Computed values

1. SnMgO₃ (space group P2₁/m, No. 11): RPA@r2SCAN energy of formation -2.2 eV/atom